DFT results

Sr3MgNb2O9 (P-3c1, trigonal) was studied in r²SCAN, where its magnetization M equals 0.0 μB per atom.

Th3Ni2PtP4 (I-42d) was studied in r²SCAN, where its magnetization M equals 0.0 μB per atom.

Within GGA-PBEsol, RbAu (Pm-3m, cubic) is found to have a magnetization M of 0.0 μB per atom.

Na2Ni3O6(O2) (P-1, triclinic) was studied in r2SCAN+U, where its magnetization M equals 0.1 μB per atom.

NaCuTe (F-43m, cubic) was studied in r2SCAN+rVV10, where its magnetization M equals 0.0 μB per atom.

Within r2SCAN+rVV10, MnSbS2Br (C2/m) is found to have a magnetization M of 0.0 μB per atom.

Within r²SCAN, Na5Co2S4Br (I4mm, tetragonal) is found to have a magnetization M of 0.0 μB per atom.

Within r²SCAN, CuMgNi3O5 (C2, monoclinic) is found to have a magnetization M of 0.0 μB per atom.